{"compound": "Si", "space_group": "Fd-3m", "system": "interstitial Ga at the 90° Shockley partial, Burgers vector 1/6⟨112⟩, line along ⟨110⟩, glide plane (111), core structure: glide set, with the single-period reconstruction, one defect per 15.4 Å of line", "method": "DFT-r2SCAN", "dNN(Ga), bulk, q = +1 [Å]": 2.48, "Löwdin charge of Ga in the bulk, charge state +1 [e]": -0.04}
{"compound": "InP", "space_group": "F-43m", "system": "Ga on In's site at the P core of the 90° Shockley partial, Burgers vector 1/6⟨112⟩, line along ⟨110⟩, glide plane (111), core structure: glide set, with the double-period reconstruction, one defect per 16.7 Å of line", "method": "DFT-r2SCAN", "dNN(Ga), bulk, q = 0 [Å]": 2.40, "Löwdin charge of Ga in the bulk, charge state 0 [e]": 0.15, "ΔV_rel (bulk, q = 0) [Å³]": -12.1}